First-principles data

[PET-MAD-S 1.6 (machine-learned potential)] NbWTi2O8 in Cm: bulk modulus K = 171 GPa
[DFT (PBEsol)] CaFeF4 in I4/mcm, -2.4% biaxial strain in the (001) plane: maximum site-projected spin moment = 3.647 μ_B, strain energy = 7.838 meV per atom, average of the two in-plane principal stresses (tension taken as positive) = -3.716 GPa
[DFT (PBEsol)] ScLuO3 in P3m1, -3% uniaxial strain along [1-100]: average transverse strain = 1.735 %
[DFT (PBEsol)] CSiO4 in F-43m: Hill shear modulus = 70.81 GPa, Young's modulus (Voigt–Reuss–Hill average) = 188.3 GPa, elastic stiffness coefficient c11 = 240.2 GPa, elastic stiffness coefficient c12 = 156.5 GPa, elastic stiffness coefficient c44 = 100.7 GPa, VRH Poisson's ratio = 0.330